Relaxed structures from a DFT study of BF3 adsorbed on bare β-Si3N4(0001)

They can include metastable forms and reference structures, such as a clean host or a free molecule. Learned potentials proposed many of the starting structures, and made any amorphous part.

A slab (BF3H18N60Si45), relaxed in r2SCAN+rVV10 with the first 60 atoms held:
127
Lattice="13.1581 0 0 -6.5791 11.3953 0 0 0 24" pbc="T T F"
H 10.907 0.976 5
H 6.859 1.361 5
H 1.971 1.461 5
H 4.328 4.775 5
H 0.28 5.159 5
H 8.55 5.26 5
H -2.251 8.573 5
H 6.859 8.957 5
H 1.971 9.058 5
H 4.546 1.866 5.36
H -0.657 2.727 5.36
H 9.268 3.005 5.359
H -2.033 5.664 5.36
H 5.922 6.525 5.36
H 2.689 6.803 5.359
H 4.546 9.463 5.36
H -0.657 10.323 5.36
H -3.89 10.602 5.359
N 8.772 0 6.197
Si 10.487 0.212 6.197
Si 7.731 1.379 6.197
Si 1.52 2.207 6.197
N -0.203 2.392 6.197
N 4.609 2.426 6.197
N 8.752 2.779 6.197
N 2.193 3.798 6.197
Si 3.908 4.011 6.197
Si 1.152 5.177 6.197
Si 8.099 6.006 6.197
N -1.97 6.225 6.197
N 6.376 6.191 6.197
N 2.173 6.577 6.197
N -4.386 7.597 6.197
Si -2.672 7.809 6.197
Si 7.731 8.975 6.197
Si 1.52 9.804 6.197
N -0.203 9.989 6.197
N 4.609 10.023 6.197
N -4.406 10.375 6.197
N 4.386 0 7.649
N 10.985 1.02 7.649
N 1.97 1.372 7.649
N 6.782 1.406 7.649
Si 5.059 1.591 7.649
Si -1.152 2.42 7.649
Si 9.251 3.586 7.649
N -2.193 3.799 7.649
N 4.406 4.818 7.649
N 0.203 5.205 7.649
N 8.549 5.171 7.649
Si -1.52 5.389 7.649
Si 5.427 6.218 7.649
Si 2.672 7.384 7.649
N 4.386 7.597 7.649
N -2.173 8.617 7.649
N 1.97 8.969 7.649
N 6.782 9.003 7.649
Si 5.059 9.188 7.649
Si -1.152 10.017 7.649
Si -3.908 11.183 7.649
Si 10.5 0.195 9.074
Si 7.748 1.401 9.071
Si 1.482 2.199 9.116
N -0.234 2.36 9.105
N 4.661 2.411 9.117
N 8.731 2.82 9.108
N 2.203 3.789 9.118
Si 3.926 3.982 9.08
Si 1.173 5.191 9.071
Si 8.062 6 9.074
N -1.926 6.218 9.114
N 6.345 6.166 9.116
N 2.162 6.616 9.108
N 8.772 7.594 9.13
Si -2.651 7.778 9.072
Si 7.751 8.991 9.057
Si 1.495 9.803 9.073
N -0.232 9.947 9.114
N 4.655 10.019 9.11
N -4.406 10.399 9.121
N 2.193 11.393 9.109
N 10.89 1.046 10.535
N 6.827 1.31 10.548
N 0.238 5.123 10.531
N 8.597 5.226 10.541
N 2.04 9.042 10.543
N 6.814 8.961 10.53
N 1.983 1.41 10.584
Si 5.101 1.595 10.647
Si -1.149 2.419 10.643
Si 9.26 3.598 10.627
N 10.96 3.797 10.564
N 4.333 4.825 10.555
Si -1.482 5.354 10.625
Si 5.394 6.207 10.635
Si 2.661 7.398 10.637
N 4.384 7.602 10.591
N -2.265 8.63 10.557
Si 5.054 9.187 10.63
Si -1.151 9.996 10.639
Si -3.878 11.257 10.564
N -2.18 11.391 10.614
Si 10.481 0.004 11.801
Si 7.966 1.467 11.797
Si 3.839 3.758 11.799
Si 1.389 5.222 11.779
Si 7.926 6.111 11.805
Si -2.668 7.539 11.786
Si 7.903 8.941 11.781
Si 1.355 9.958 11.794
Si 1.353 2.191 12.046
N -0.258 2.352 12.02
N 4.69 2.422 12.035
N 8.753 2.838 12.039
N -1.927 6.154 12.043
N 6.35 6.26 12.031
N 2.157 6.61 12.022
N -0.226 9.954 12.036
N 4.673 10.013 12.039
N -4.397 10.347 12.016
N 2.183 3.78 12.238
N 8.793 0.005 12.26
N -4.357 7.568 12.267
F 1.922 1.342 13.288
B -3.91 10.644 13.359
F -2.703 11.083 13.609
F -4.641 10.176 14.366

A slab (BF3H18N60Si45), relaxed in r2SCAN+rVV10 with the first 60 atoms held:
127
Lattice="13.1581 0 0 -6.5791 11.3953 0 0 0 24" pbc="T T F"
H 10.907 0.976 5
H 6.859 1.361 5
H 1.971 1.461 5
H 4.328 4.775 5
H 0.28 5.159 5
H 8.55 5.26 5
H -2.251 8.573 5
H 6.859 8.957 5
H 1.971 9.058 5
H 4.546 1.866 5.36
H -0.657 2.727 5.36
H 9.268 3.005 5.359
H -2.033 5.664 5.36
H 5.922 6.525 5.36
H 2.689 6.803 5.359
H 4.546 9.463 5.36
H -0.657 10.323 5.36
H -3.89 10.602 5.359
N 8.772 0 6.197
Si 10.487 0.212 6.197
Si 7.731 1.379 6.197
Si 1.52 2.207 6.197
N -0.203 2.392 6.197
N 4.609 2.426 6.197
N 8.752 2.779 6.197
N 2.193 3.798 6.197
Si 3.908 4.011 6.197
Si 1.152 5.177 6.197
Si 8.099 6.006 6.197
N -1.97 6.225 6.197
N 6.376 6.191 6.197
N 2.173 6.577 6.197
N -4.386 7.597 6.197
Si -2.672 7.809 6.197
Si 7.731 8.975 6.197
Si 1.52 9.804 6.197
N -0.203 9.989 6.197
N 4.609 10.023 6.197
N -4.406 10.375 6.197
N 4.386 0 7.649
N 10.985 1.02 7.649
N 1.97 1.372 7.649
N 6.782 1.406 7.649
Si 5.059 1.591 7.649
Si -1.152 2.42 7.649
Si 9.251 3.586 7.649
N -2.193 3.799 7.649
N 4.406 4.818 7.649
N 0.203 5.205 7.649
N 8.549 5.171 7.649
Si -1.52 5.389 7.649
Si 5.427 6.218 7.649
Si 2.672 7.384 7.649
N 4.386 7.597 7.649
N -2.173 8.617 7.649
N 1.97 8.969 7.649
N 6.782 9.003 7.649
Si 5.059 9.188 7.649
Si -1.152 10.017 7.649
Si -3.908 11.183 7.649
Si 10.498 0.183 9.071
Si 7.755 1.407 9.079
Si 1.495 2.217 9.069
N -0.229 2.351 9.113
N 4.637 2.424 9.117
N 8.738 2.821 9.11
N 2.195 3.808 9.115
Si 3.92 4.009 9.106
Si 1.165 5.206 9.072
Si 8.071 6.004 9.074
N -1.926 6.215 9.112
N 6.348 6.156 9.108
N 2.163 6.617 9.112
N -4.387 7.6 9.119
Si -2.658 7.78 9.072
Si 7.744 9.002 9.075
Si 1.489 9.802 9.074
N -0.237 9.959 9.115
N 4.654 10.013 9.112
N -4.417 10.419 9.115
N 2.19 11.39 9.114
N 10.886 1.031 10.538
N 6.81 1.335 10.537
N 2.057 1.455 10.542
Si 5.099 1.551 10.543
N 0.227 5.116 10.536
N 8.623 5.24 10.537
N -2.255 8.629 10.543
N 6.819 8.941 10.549
N 2.012 9.029 10.548
N 4.385 0.003 10.622
Si -1.182 2.396 10.633
Si 9.245 3.594 10.645
N 10.962 3.789 10.593
N 4.373 4.794 10.586
Si -1.504 5.366 10.632
Si 5.42 6.213 10.634
Si 2.672 7.404 10.635
N 4.386 7.595 10.584
Si 5.08 9.177 10.638
Si -1.167 9.992 10.638
Si -3.921 11.208 10.635
Si 1.317 2.368 11.765
Si 1.361 5.24 11.787
Si 7.95 6.164 11.786
Si -2.685 7.572 11.798
Si -5.196 9.062 11.797
Si 1.335 9.959 11.795
Si 3.845 11.371 11.782
Si 7.861 1.477 11.892
N -0.257 2.343 12.031
N 4.722 2.457 12.03
N 8.689 2.846 12.025
Si 3.912 4.018 12.038
N -1.921 6.19 12.038
N 6.375 6.248 12.012
N 2.187 6.589 12.021
N -0.248 9.964 12.042
N 4.627 9.998 12.031
N -4.4 10.432 12.044
N 8.757 0.007 12.25
N 2.181 3.774 12.223
N -4.357 7.61 12.263
F 6.58 1.38 13.203
B 5.311 2.068 13.224
F 4.401 4.725 13.351
F 4.925 2.237 14.453

A slab (BF3H18N60Si45), relaxed in r2SCAN+rVV10 with the first 60 atoms held:
127
Lattice="13.1581 0 0 -6.5791 11.3953 0 0 0 24" pbc="T T F"
H 10.907 0.976 5
H 6.859 1.361 5
H 1.971 1.461 5
H 4.328 4.775 5
H 0.28 5.159 5
H 8.55 5.26 5
H -2.251 8.573 5
H 6.859 8.957 5
H 1.971 9.058 5
H 4.546 1.866 5.36
H -0.657 2.727 5.36
H 9.268 3.005 5.359
H -2.033 5.664 5.36
H 5.922 6.525 5.36
H 2.689 6.803 5.359
H 4.546 9.463 5.36
H -0.657 10.323 5.36
H -3.89 10.602 5.359
N 8.772 0 6.197
Si 10.487 0.212 6.197
Si 7.731 1.379 6.197
Si 1.52 2.207 6.197
N -0.203 2.392 6.197
N 4.609 2.426 6.197
N 8.752 2.779 6.197
N 2.193 3.798 6.197
Si 3.908 4.011 6.197
Si 1.152 5.177 6.197
Si 8.099 6.006 6.197
N -1.97 6.225 6.197
N 6.376 6.191 6.197
N 2.173 6.577 6.197
N -4.386 7.597 6.197
Si -2.672 7.809 6.197
Si 7.731 8.975 6.197
Si 1.52 9.804 6.197
N -0.203 9.989 6.197
N 4.609 10.023 6.197
N -4.406 10.375 6.197
N 4.386 0 7.649
N 10.985 1.02 7.649
N 1.97 1.372 7.649
N 6.782 1.406 7.649
Si 5.059 1.591 7.649
Si -1.152 2.42 7.649
Si 9.251 3.586 7.649
N -2.193 3.799 7.649
N 4.406 4.818 7.649
N 0.203 5.205 7.649
N 8.549 5.171 7.649
Si -1.52 5.389 7.649
Si 5.427 6.218 7.649
Si 2.672 7.384 7.649
N 4.386 7.597 7.649
N -2.173 8.617 7.649
N 1.97 8.969 7.649
N 6.782 9.003 7.649
Si 5.059 9.188 7.649
Si -1.152 10.017 7.649
Si -3.908 11.183 7.649
Si 3.895 3.991 9.05
Si 10.502 0.188 9.076
Si 7.761 1.403 9.075
Si 1.481 2.183 9.126
N -0.234 2.353 9.113
N 4.64 2.423 9.117
N 8.735 2.818 9.107
N 2.189 3.79 9.123
Si 1.159 5.196 9.073
Si 8.075 6.006 9.072
N -1.935 6.214 9.108
N 6.348 6.152 9.112
N 2.163 6.609 9.109
N -4.386 7.6 9.12
Si -2.656 7.78 9.073
Si 7.746 9.004 9.075
Si 1.488 9.799 9.076
N -0.238 9.953 9.118
N 4.65 10.01 9.112
N -4.414 10.417 9.113
N 2.19 11.386 9.115
N 10.883 1.045 10.535
N 6.819 1.335 10.54
Si 5.115 1.529 10.527
N 4.338 4.81 10.521
N 0.212 5.129 10.527
N 8.606 5.232 10.533
N 6.803 8.906 10.544
N 2.017 9.024 10.549
N 2.042 1.438 10.599
Si -1.158 2.413 10.649
Si 9.247 3.593 10.639
N 10.954 3.793 10.584
Si -1.518 5.365 10.629
Si 5.418 6.208 10.63
Si 2.665 7.396 10.635
N 4.383 7.584 10.597
N -2.251 8.613 10.552
Si 5.069 9.175 10.636
Si -1.162 9.976 10.649
Si -3.919 11.206 10.64
N -2.183 11.393 10.629
Si 3.731 3.88 11.757
Si 1.329 5.234 11.784
Si 7.907 6.106 11.797
Si -2.722 7.552 11.795
Si 7.949 9.016 11.788
Si 1.353 9.967 11.796
Si 3.871 11.392 11.789
Si 7.881 1.479 11.887
N -0.258 2.324 12.026
N 4.735 2.518 12.003
N 8.672 2.867 12.028
N 6.322 6.104 12.043
N -1.936 6.182 12.041
N 2.196 6.564 12.019
N -0.23 9.971 12.043
N 4.622 9.997 12.027
N -4.337 10.33 12.007
Si 1.347 2.127 12.068
N 2.141 3.783 12.246
N 8.773 0.018 12.256
N 8.755 7.549 12.262
F 6.541 1.447 13.215
B 5.396 2.288 13.204
F 2.022 1.419 13.315
F 5.141 2.797 14.374

A slab (BF3H18N60Si45), relaxed in r2SCAN+rVV10 with the first 60 atoms held:
127
Lattice="13.1581 0 0 -6.5791 11.3953 0 0 0 24" pbc="T T F"
H 10.907 0.976 5
H 6.859 1.361 5
H 1.971 1.461 5
H 4.328 4.775 5
H 0.28 5.159 5
H 8.55 5.26 5
H -2.251 8.573 5
H 6.859 8.957 5
H 1.971 9.058 5
H 4.546 1.866 5.36
H -0.657 2.727 5.36
H 9.268 3.005 5.359
H -2.033 5.664 5.36
H 5.922 6.525 5.36
H 2.689 6.803 5.359
H 4.546 9.463 5.36
H -0.657 10.323 5.36
H -3.89 10.602 5.359
N 8.772 0 6.197
Si 10.487 0.212 6.197
Si 7.731 1.379 6.197
Si 1.52 2.207 6.197
N -0.203 2.392 6.197
N 4.609 2.426 6.197
N 8.752 2.779 6.197
N 2.193 3.798 6.197
Si 3.908 4.011 6.197
Si 1.152 5.177 6.197
Si 8.099 6.006 6.197
N -1.97 6.225 6.197
N 6.376 6.191 6.197
N 2.173 6.577 6.197
N -4.386 7.597 6.197
Si -2.672 7.809 6.197
Si 7.731 8.975 6.197
Si 1.52 9.804 6.197
N -0.203 9.989 6.197
N 4.609 10.023 6.197
N -4.406 10.375 6.197
N 4.386 0 7.649
N 10.985 1.02 7.649
N 1.97 1.372 7.649
N 6.782 1.406 7.649
Si 5.059 1.591 7.649
Si -1.152 2.42 7.649
Si 9.251 3.586 7.649
N -2.193 3.799 7.649
N 4.406 4.818 7.649
N 0.203 5.205 7.649
N 8.549 5.171 7.649
Si -1.52 5.389 7.649
Si 5.427 6.218 7.649
Si 2.672 7.384 7.649
N 4.386 7.597 7.649
N -2.173 8.617 7.649
N 1.97 8.969 7.649
N 6.782 9.003 7.649
Si 5.059 9.188 7.649
Si -1.152 10.017 7.649
Si -3.908 11.183 7.649
N 8.774 0.002 9.13
Si 10.51 0.184 9.074
Si 7.747 1.412 9.072
Si 1.492 2.212 9.071
N -0.229 2.353 9.108
N 4.66 2.422 9.114
N 8.736 2.821 9.114
N 2.195 3.799 9.109
Si 3.92 3.99 9.073
Si 1.16 5.198 9.074
Si 8.075 6.018 9.071
N -1.927 6.215 9.105
N 6.347 6.161 9.108
N 2.154 6.619 9.11
N -4.383 7.61 9.118
Si -2.646 7.781 9.116
Si 7.747 9.006 9.08
Si 1.496 9.814 9.057
N -0.225 9.978 9.121
N 4.646 10.009 9.116
N -4.419 10.428 9.117
N 10.913 1.034 10.541
N 2.031 1.46 10.548
N 4.308 4.843 10.543
N 0.228 5.111 10.535
N 8.603 5.242 10.531
N 1.991 9.018 10.53
N 4.383 0.014 10.615
N 6.817 1.321 10.557
Si 5.076 1.602 10.639
Si -1.167 2.422 10.627
Si 9.262 3.637 10.625
N -2.189 3.795 10.565
Si -1.521 5.393 10.643
Si 5.42 6.202 10.637
Si 2.675 7.381 10.63
N 4.382 7.593 10.592
N -2.213 8.61 10.584
N 6.813 8.937 10.555
Si 5.086 9.165 10.635
Si -1.23 10.005 10.564
Si -3.932 11.217 10.648
Si 10.481 0.011 11.805
Si 7.963 1.517 11.786
Si 1.325 2.367 11.797
Si 3.856 3.792 11.794
Si 1.335 5.277 11.801
Si 7.941 6.189 11.779
Si -5.175 9.043 11.799
Si 1.463 9.971 11.781
N -0.255 2.363 12.039
N 4.65 2.424 12.036
N 8.792 2.851 12.043
N -1.908 6.198 12.02
N 6.355 6.16 12.022
N 2.15 6.638 12.039
Si -2.574 7.674 12.046
N -0.183 10.012 12.016
N 4.562 9.967 12.031
N -4.443 10.448 12.035
N -4.366 7.598 12.239
N 8.783 0.04 12.267
N 2.178 3.814 12.26
F -2.123 8.593 13.287
B -0.68 10.28 13.361
F -1.659 11.109 13.617
F 0.092 9.872 14.364

A slab (BF3H18N60Si45), relaxed in r2SCAN+rVV10 with the first 60 atoms held:
127
Lattice="13.1581 0 0 -6.5791 11.3953 0 0 0 24" pbc="T T F"
H 10.907 0.976 5
H 6.859 1.361 5
H 1.971 1.461 5
H 4.328 4.775 5
H 0.28 5.159 5
H 8.55 5.26 5
H -2.251 8.573 5
H 6.859 8.957 5
H 1.971 9.058 5
H 4.546 1.866 5.36
H -0.657 2.727 5.36
H 9.268 3.005 5.359
H -2.033 5.664 5.36
H 5.922 6.525 5.36
H 2.689 6.803 5.359
H 4.546 9.463 5.36
H -0.657 10.323 5.36
H -3.89 10.602 5.359
N 8.772 0 6.197
Si 10.487 0.212 6.197
Si 7.731 1.379 6.197
Si 1.52 2.207 6.197
N -0.203 2.392 6.197
N 4.609 2.426 6.197
N 8.752 2.779 6.197
N 2.193 3.798 6.197
Si 3.908 4.011 6.197
Si 1.152 5.177 6.197
Si 8.099 6.006 6.197
N -1.97 6.225 6.197
N 6.376 6.191 6.197
N 2.173 6.577 6.197
N -4.386 7.597 6.197
Si -2.672 7.809 6.197
Si 7.731 8.975 6.197
Si 1.52 9.804 6.197
N -0.203 9.989 6.197
N 4.609 10.023 6.197
N -4.406 10.375 6.197
N 4.386 0 7.649
N 10.985 1.02 7.649
N 1.97 1.372 7.649
N 6.782 1.406 7.649
Si 5.059 1.591 7.649
Si -1.152 2.42 7.649
Si 9.251 3.586 7.649
N -2.193 3.799 7.649
N 4.406 4.818 7.649
N 0.203 5.205 7.649
N 8.549 5.171 7.649
Si -1.52 5.389 7.649
Si 5.427 6.218 7.649
Si 2.672 7.384 7.649
N 4.386 7.597 7.649
N -2.173 8.617 7.649
N 1.97 8.969 7.649
N 6.782 9.003 7.649
Si 5.059 9.188 7.649
Si -1.152 10.017 7.649
Si -3.908 11.183 7.649
Si 10.5 0.195 9.074
Si 7.748 1.401 9.071
Si 1.482 2.199 9.116
N -0.234 2.36 9.105
N 4.66 2.411 9.117
N 8.731 2.82 9.108
N 2.203 3.789 9.118
Si 3.926 3.982 9.08
Si 1.173 5.191 9.071
Si 8.062 6 9.074
N -1.926 6.218 9.114
N 6.345 6.166 9.116
N 2.162 6.616 9.108
N 8.772 7.594 9.13
Si -2.651 7.778 9.072
Si 7.751 8.992 9.057
Si 1.495 9.804 9.073
N -0.233 9.947 9.114
N 4.655 10.019 9.11
N -4.406 10.4 9.121
N 2.192 11.393 9.109
N 10.89 1.046 10.535
N 6.827 1.31 10.548
N 0.238 5.123 10.531
N 8.597 5.226 10.541
N 2.04 9.042 10.543
N 6.814 8.961 10.531
N 1.983 1.41 10.584
Si 5.101 1.595 10.648
Si -1.149 2.419 10.643
Si 9.26 3.598 10.627
N 10.96 3.797 10.565
N 4.333 4.825 10.555
Si -1.482 5.354 10.625
Si 5.394 6.207 10.635
Si 2.661 7.398 10.637
N 4.384 7.603 10.591
N -2.266 8.63 10.557
Si 5.054 9.187 10.63
Si -1.151 9.996 10.639
Si -3.878 11.257 10.564
N -2.18 11.391 10.614
Si 10.481 0.004 11.801
Si 7.965 1.468 11.797
Si 3.839 3.758 11.799
Si 1.389 5.222 11.779
Si 7.926 6.112 11.805
Si -2.668 7.539 11.786
Si 7.904 8.942 11.781
Si 1.355 9.958 11.794
Si 1.353 2.191 12.047
N -0.258 2.352 12.02
N 4.69 2.423 12.034
N 8.753 2.838 12.039
N -1.927 6.155 12.043
N 6.35 6.259 12.031
N 2.157 6.61 12.022
N -0.226 9.954 12.036
N 4.673 10.013 12.039
N -4.396 10.348 12.016
N 2.183 3.781 12.238
N 8.793 0.005 12.26
N -4.357 7.568 12.267
F 1.921 1.343 13.29
B -3.909 10.642 13.359
F -2.706 11.088 13.611
F -4.638 10.167 14.365

A slab (BF3H18N60Si45), relaxed in r2SCAN+rVV10 with the first 60 atoms held:
127
Lattice="13.1581 0 0 -6.5791 11.3953 0 0 0 24" pbc="T T F"
H 10.907 0.976 5
H 6.859 1.361 5
H 1.971 1.461 5
H 4.328 4.775 5
H 0.28 5.159 5
H 8.55 5.26 5
H -2.251 8.573 5
H 6.859 8.957 5
H 1.971 9.058 5
H 4.546 1.866 5.36
H -0.657 2.727 5.36
H 9.268 3.005 5.359
H -2.033 5.664 5.36
H 5.922 6.525 5.36
H 2.689 6.803 5.359
H 4.546 9.463 5.36
H -0.657 10.323 5.36
H -3.89 10.602 5.359
N 8.772 0 6.197
Si 10.487 0.212 6.197
Si 7.731 1.379 6.197
Si 1.52 2.207 6.197
N -0.203 2.392 6.197
N 4.609 2.426 6.197
N 8.752 2.779 6.197
N 2.193 3.798 6.197
Si 3.908 4.011 6.197
Si 1.152 5.177 6.197
Si 8.099 6.006 6.197
N -1.97 6.225 6.197
N 6.376 6.191 6.197
N 2.173 6.577 6.197
N -4.386 7.597 6.197
Si -2.672 7.809 6.197
Si 7.731 8.975 6.197
Si 1.52 9.804 6.197
N -0.203 9.989 6.197
N 4.609 10.023 6.197
N -4.406 10.375 6.197
N 4.386 0 7.649
N 10.985 1.02 7.649
N 1.97 1.372 7.649
N 6.782 1.406 7.649
Si 5.059 1.591 7.649
Si -1.152 2.42 7.649
Si 9.251 3.586 7.649
N -2.193 3.799 7.649
N 4.406 4.818 7.649
N 0.203 5.205 7.649
N 8.549 5.171 7.649
Si -1.52 5.389 7.649
Si 5.427 6.218 7.649
Si 2.672 7.384 7.649
N 4.386 7.597 7.649
N -2.173 8.617 7.649
N 1.97 8.969 7.649
N 6.782 9.003 7.649
Si 5.059 9.188 7.649
Si -1.152 10.017 7.649
Si -3.908 11.183 7.649
N 8.772 0 9.117
Si 10.503 0.185 9.074
Si 7.748 1.406 9.074
Si 1.487 2.209 9.074
N -0.235 2.356 9.115
N 4.655 2.417 9.112
N 8.737 2.824 9.115
N 2.193 3.799 9.117
Si 3.922 3.984 9.074
Si 1.168 5.205 9.074
Si 8.066 6.006 9.074
N -1.923 6.215 9.115
N 6.344 6.154 9.114
N 2.158 6.622 9.114
N -4.387 7.597 9.117
Si -2.656 7.78 9.074
Si 7.747 9.002 9.074
Si 1.489 9.805 9.073
N -0.234 9.954 9.112
N 4.656 10.014 9.114
N -4.421 10.42 9.112
N 10.897 1.03 10.548
N 6.818 1.326 10.548
N 2.022 1.444 10.548
N 4.319 4.827 10.548
N 0.239 5.124 10.548
N 8.601 5.242 10.548
N -2.261 8.626 10.548
N 6.818 8.924 10.548
N 2.02 9.039 10.548
N 4.386 0 10.598
Si 5.086 1.579 10.63
Si -1.176 2.405 10.638
Si 9.25 3.614 10.638
N -2.193 3.799 10.591
Si -1.495 5.376 10.638
Si 5.403 6.204 10.637
Si 2.671 7.412 10.637
N 4.386 7.597 10.589
Si 5.083 9.174 10.637
Si -1.176 9.999 10.63
Si -3.911 11.212 10.63
Si 7.952 1.47 11.803
Si 1.33 2.353 11.803
Si 3.871 3.769 11.795
Si 1.379 5.264 11.796
Si 7.91 6.159 11.796
Si -2.703 7.572 11.803
Si -5.199 9.065 11.795
Si 1.328 9.957 11.795
Si 3.869 11.368 11.796
N -0.25 2.373 12.041
N 4.648 2.393 12.033
N 8.759 2.829 12.041
N -1.93 6.194 12.041
N 6.33 6.176 12.04
N 2.183 6.624 12.04
N -0.252 9.972 12.033
N 4.645 9.991 12.04
N -4.397 10.426 12.033
N 8.769 0.001 12.261
N 2.193 3.796 12.261
N -4.384 7.599 12.261
F 5.586 0.529 14.335
F 3.323 0.775 14.335
F -2.338 10.087 14.336
B -2.195 11.394 14.294
